Computed values

According to N12, the (010) face of ZrAuGa in No. 62 (8.0 Å film) has a calculated energy band gap of 0.00 eV.
At the GAM level, a neutral vacancy on the S sublattice in a sheet of NiTeS (36-atom cell) (remark: doubtful) shows an electron work function of 4.25 eV.
According to HSE06+D3(BJ), a neutral S interstitial in Hf3S4Se2 in P31m (27-atom cell, from the pure elements) (remark: doubtful: it includes the strain energy of another functional's geometry) has a defect formation enthalpy ΔH_f of 1.07 eV.
According to r²SCAN, substitutional Cd on the Au site in MnPd9Au2 in No. 123 (1 in 8) has a ΔE_sub of -0.97 eV.
At the MACE-MPA-0+D3(BJ) (machine-learned potential) level, a neutral Cl vacancy (1-fold site) in TaCl3Br in Immm (30-atom cell, from the pure elements) shows a defect formation enthalpy ΔH_f of 2.91 eV.
At the MACE-MPA-0 (machine-learned potential) level, the (100) face of Ta5Cr in No. 12 (9.7 Å film) shows a surface energy per unit area of 2.46 J/m^2.
At the r²SCAN level, NaCuHgGeS4 in C2 shows a volume per atom of 22.3 Å3/atom.
At the r2SCAN+D3(BJ) level, a neutral Ga-on-In antisite (site 4 of 5) in In5GaSe6 in P3m1 (36-atom cell, from the pure elements) shows a defect formation enthalpy ΔH_f of 0.04 eV.